Simulation summary

crystal; symmetry; case; theory; remark; result
orthorhombic YRuB₂; No. 62; geometry optimized at the r²SCAN level, axis convention b < a < c; HSE06 + Boltzmann transport with a constant relaxation time; the same calculation in r2SCAN missed its lab check on Hall coefficients for a constant mean free path; "ordinary weak-field Hall coefficient at 295 K (negative if electron-like) (field along a) 6.23 ×10⁻¹⁰ m³/C; ordinary weak-field Hall coefficient at 295 K (negative if electron-like) (field along b) 8.12 ×10⁻¹⁰ m³/C; ordinary weak-field Hall coefficient at 295 K (negative if electron-like) (field along c) 6.02 ×10⁻¹⁰ m³/C; ordinary weak-field Hall coefficient at 295 K (negative if electron-like) (averaged over directions) 6.79 ×10⁻¹⁰ m³/C"
tetragonal HfSiO₄; No. 141; O vacancy (V_O), total spin moment of 0 μB in the +2 charge state and 1 μB in the +1 charge state; HISS; "one charge is never the lowest (negative U); one vibration describes it poorly; such values missed their lab check"; "Huang Rhys factor (charge +2, from the geometry of charge +1) 40; effective phonon energy (charge +2, along the +2/+1 configuration coordinate) 70 meV; Huang Rhys factor (charge +1, from the geometry of charge +2) 46; effective phonon energy (charge +1, along the +2/+1 configuration coordinate) 44 meV; emission width at 0 K (electron capture at charge +2) 0.41 eV; emission width at 0 K (hole capture at charge +1) 0.59 eV"
the gas-phase dissociation Fe(CO)4(NH3) → Fe(CO)4 + NH3; -; -; r2SCAN-D4//ωB97X-D3(BJ); "not checked against measurements; the double hybrid and the other functionals disagree; a ground state's spin is unsure"; bond dissociation energy at 0 K 1.13 eV
amorphous Si2N2O with 1.7 NH2, 3.4 OH and 3.4 NH per nm²; -; reaction N-H* + Ru(tmm)(CO)3 → N-Ru(CO)3(tmm·H)* (Ru(tmm)(CO)3 = tricarbonyl(trimethylenemethane)ruthenium), 1.18 nm² cell; ωB97M-V//r2SCAN+rVV10; "not checked against measurements; its edge-sharing tetrahedra may be unusually reactive; one patch of a glass that a learned potential made; the slab has a lower form"; reaction energy (from the separated reactants to the adsorbed products) 0.11 eV
amorphous Ga2O3; -; "O atom (bonded to 3 Ga; 1.59 Å from the defect) at interstitial H (charge -1; as a hydroxyl; nearest metals Ga at 2.5 Å, Ga at 2.5 Å, Ga at 2.8 Å, Ga at 3.0 Å and Ga at 3.0 Å)"; r2SCAN; "such values missed their lab check; a learned potential made the glass; metals trap two of the electrons, and in HSE06 such forms are almost never as stable as charge +1; includes a lasting rearrangement of the glass"; "quadrupole coupling C_Q of ¹⁷O 2.23 MHz; field-gradient asymmetry η 0.58"
amorphous InGaZnO4 (cooled at 3 K/ps); -; "O atom (neighbours Ga at 1.94 Å (which has 5 O), Ga at 1.99 Å (5 O), In at 2.24 Å (5 O), In at 2.30 Å (6 O); 1.74 Å from the defect) at an O vacancy (charge +2; the missing O was bonded to 3 Ga; nearest metals Ga at 1.7 Å, Ga at 2.1 Å, Ga at 2.7 Å, Ga at 2.7 Å and In at 3.3 Å)"; LAK on r2SCAN geometries; "such values missed their lab check; a learned potential made the glass; includes a lasting rearrangement of the glass"; "quadrupole coupling C_Q of ¹⁷O 3.06 MHz; field-gradient asymmetry η 0.55"
AlN; -; W interstitial migration, path: the lowest for long-range travel within one plane, charge +2; r2SCAN; "the supercell may bias an open shell's anisotropy; not checked against measurements"; "slope of the migration barrier with tensile biaxial strain in the (001) plane -98 meV/%; slope of the migration barrier with tensile strain under uniaxial stress along [100] (minimum over orientations) -98 meV/%; slope of the migration barrier with tensile strain under uniaxial stress along [100] (maximum over orientations) 61 meV/%"
amorphous Al₂O₃ with 7.2 OH per 100 Å² of surface; -; "reaction O-H* + WF6 → O-WF5* + HF at a full inhibitor layer of bis(dimethylamino)dimethylsilane (bound by SiMe2(NMe2)2 + H* → SiC4H12N* + C2H7N; 1.8 per nm²), lateral cell area: 1.11 nm²"; HSE06-D3(BJ)//r2SCAN+rVV10; "not checked against measurements; one patch of a glass that a learned potential made; the slab has a lower form"; "reaction energy (from the separated reactants to the adsorbed products) -0.68 eV; reaction energy (from the separated reactants to the separated products) -1.25 eV"
(101) surface of α-cristobalite SiO₂ with 4.9 Q³ silanols/nm²; -; "band of the Hf-N stretch of N bonded to two C and Hf (mixed with the torsion of CH3 bonded to C; the 3rd highest in wavenumber of 3 such; 2 modes per cell) at the reacting site after the step O-H* + Hf(NEtMe)4 → O-Hf(NEtMe)3* + HNEtMe, lateral cell size 1.6 nm²"; r2SCAN+rVV10; "such values missed their lab check in r2SCAN+rVV10; the product may have lower forms; less sure, as it couples to atoms that were held"; "harmonic wavenumber (intensity-weighted mean) 306 cm-1; harmonic wavenumber with D in place of H 269 cm-1"
the gas-phase reaction LaCp3(SMe2) → LaCp3 + Me2S; -; -; a collision-limit estimate on ωB97M(2)//PBE0-D3(BJ); not checked against measurements; "log10 of an upper bound on the high-pressure rate constant in s⁻¹ (200 °C) 10.2; log10 of an upper bound on the high-pressure rate constant in s⁻¹ (300 °C) 11.6; log10 of an upper bound on the high-pressure rate constant in s⁻¹ (400 °C) 12.5"
gaseous Sn(NH2)3; -; name: triamidotin; CCSD(T)//ωB97X-D3(BJ); not checked against measurements; "vertical ionization energy 7.37 eV; vertical electron affinity 1.47 eV; adiabatic electron affinity 2.08 eV; anion vertical detachment energy 2.46 eV"
gas-phase dissociation MoOCl(OMe)⁺ → MoO(OMe)⁺ + Cl; -; -; ωB97M-V//ωB97X-D3(BJ); not checked against measurements; dissociation energy at 0 K 3.65 eV
*CH₃C(C)CH₂ → *CH₃C(C)CH + *H on TaSi₂(101̄2) (Si-terminated); -; -; RPBE//rev-vdW-DF2; "not checked against measurements; the surface itself rearranges"; reaction energy (each species adsorbed separately) -0.34 eV
isolated system of one neutral sulfur atom and one neutral krypton atom; -; lowest state found, E(AB) − E(A) − E(B); scalar-relativistic Hartree-Fock; not checked against measurements; "interaction energy (0.5 Å apart) 1162.8 eV; interaction energy (0.6 Å apart) 651.6 eV; interaction energy (0.7 Å apart) 399.1 eV; interaction energy (0.8 Å apart) 262.7 eV; interaction energy (0.9 Å apart) 178.7 eV; interaction energy (1 Å apart) 121.2 eV"
diamond cubic Si; Fd-3m; interstitial N, neutral, 1 unpaired electron, 1e20 defects/cm³; PBEsol (partly with r2SCAN force constants) + T-matrix and Boltzmann transport; "the same calculation in r2SCAN missed its lab check; leaves out scattering by the defect's spin or reorientation; from a small supercell, whose images affect the defect strongly"; "lattice thermal conductivity at 300 K (free paths limited by boundaries to 20 nm) 11.4 W/(m K); lattice thermal conductivity at 300 K (free paths limited by boundaries to 100 nm) 21.0 W/(m K); lattice thermal conductivity at 300 K (free paths limited by boundaries to 1000 nm) 34.7 W/(m K)"
amorphous Ga-Zn oxide (Ga:Zn = 1:5); -; "O atom (neighbours Ga at 1.85 Å (which has 4 O), Zn at 1.97 Å (4 O), Zn at 2.00 Å (3 O), Zn at 2.41 Å (5 O); 3.09 Å from the defect) at an O vacancy (charge +1; the missing O was bonded to 4 Zn; nearest metals Zn at 1.5 Å, Zn at 2.0 Å, Zn at 2.0 Å, Zn at 2.9 Å and Zn at 3.5 Å)"; HSE06 on r2SCAN geometries; "not checked against measurements; a learned potential made the glass; this form is never the stable one in HSE06"; "isotropic ¹⁷O hyperfine coupling -18.3 MHz; principal ¹⁷O hyperfine value (smallest in size) -11.1 MHz; principal ¹⁷O hyperfine value (middle in size) -11.2 MHz; principal ¹⁷O hyperfine value (largest in size) -32.7 MHz"
the gas-phase dissociation BBr3(OMe2)⁻ (in loosely held pieces) → BBr3⁻ + Me2O; -; -; ωB97M-V//ωB97X-D3(BJ); not checked against measurements; dissociation energy at 0 K 1.80 eV
Hacac adsorbed on Ir(111); -; Hacac: acetylacetone (enol); r2SCAN+rVV10//rev-vdW-DF2; the same calculation in rev-vdW-DF2 missed its lab check; "adsorption energy (negative if bound) -1.98 eV; formation energy (against CH4(g), H2O(g) and H2(g)) 4.04 eV"
reaction AlH(iPr-amd)* → Al(iPr-amd)* + H* on Al/Co-terminated CoAl(110); -; iPr-amd: N,N'-diisopropylacetamidinate; optB88-vdW//rev-vdW-DF2; this method puts whole depositions too far uphill; reaction energy (each species adsorbed separately) -0.01 eV
gas-phase reaction GeH3(OEt) → GeH3 + OEt; -; -; r2SCAN-D4//PBE0-D3(BJ); not checked against measurements; bond dissociation enthalpy at 298 K 335.2 kJ/mol
amorphous indium gallium zinc oxide with an atomic ratio of In:Ga:Zn = 2:1:1; -; O atom (bonded to 2 In, 1 Ga and 1 Zn at 1.85 to 2.41 Å), defect-free quenched configuration #3; HSE06 on r2SCAN geometries; "such values missed their lab check; a learned potential made the glass"; quadrupole coupling C_Q of ¹⁷O -3.13 MHz
reactant complex of the gas-phase reaction Hf(CH3O)3Cp + Si(NH2)4 → Hf(CH3O)2(NH2)Cp + Si(NH2)3(OCH3); -; "singlet; second reactant: a molecular model of an amino group; surface modeled: silicon nitride"; PW6B95-D3(BJ)//ωB97X-D3(BJ); not checked against measurements; enthalpy at 298 K relative to the separated reactants -53.8 kJ/mol
RuH₂(PF₃)₃ adsorbed on CsCl-type RuSi(110) with Ru/Si termination; -; -; rev-vdW-DF2; this method missed its lab check; formation energy (against Ru(s), HF(g), PH3(g) and H2(g)) -7.79 eV
isolated system of one neutral cobalt atom and one neutral technetium atom; -; lowest electronic state found, positive when Tc carries the partial positive charge; scalar-relativistic r2SCAN; -; "dipole moment (0.6 Å apart) 1.80 D; dipole moment (0.7 Å apart) 1.87 D; dipole moment (0.8 Å apart) 1.90 D; dipole moment (0.9 Å apart) 1.69 D; dipole moment (1 Å apart) 1.69 D; dipole moment (1.1 Å apart) 1.53 D"